Simulation summary

compound; symmetry; case; method; remark; result
tungsten phosphide (WP); I4₁md; -; the Boltzmann equation for a metal (r2SCAN, scaled by Ziman's formula, with PBEsol's spin-orbit correction); -; r2SCAN Ziman electron-phonon resistivity at 77 K, SOC-corrected where applicable 4.24 micro-ohm cm
CaSn₂S₂; P-3m1; (10-10) surface plane; r2SCAN+rVV10; perhaps lowered by a distortion; specific surface energy 0.6 J/m2
Re₈CuAl₅; P4mm; -; Meep, on r2SCAN; -; "extinction ratio of the wire grid at 365 nm 50.2 dB; transmission of the wire grid at 365 nm 57 %"
GdYAl₂O₆; Pmn2₁; -; r²SCAN; the magnetic order is undecided; "highest magnetic moment on any atom 6.86 Bohr magnetons; μ_0M_s 0.79 T; energy advantage of parallel spin alignment over the best alternative arrangement 0.0 meV per magnetic atom"